Computed values

DFT-PBEsol run on interstitial B at the Σ5 (310)[001] symmetric tilt grain boundary in fluorite CoSi2, 1.12 solute atoms per nm² (remark: not checked against measurements; a lower structure may exist) finished: energy of segregation from the same kind of site in bulk CoSi2 to the most stable site (negative if bound) = -2.42 eV